| formula | space group | system | method | remark | result |
|---|---|---|---|---|---|
| PbTiO₃ | No. 38 | - | WC | - | reciprocal of the direction-averaged inverse hole effective mass 0.454 mₑ |
| GaVSe₄ | No. 18 | - | PET-OMat-S (machine-learned potential) | - | volume per atom 21.4 Å³ per atom |
| PoPBr | P3m1 | - | HSE06+D3(BJ) | - | formation energy -0.11 eV atom⁻¹ |
| HgGeSe | No. 31 | +3.6% biaxial strain in the (001) plane | r2SCAN | doubtful: it relaxed to a cell whose proportions differ from the given one's by over 8% | volume per atom 29.3 Å³ per atom |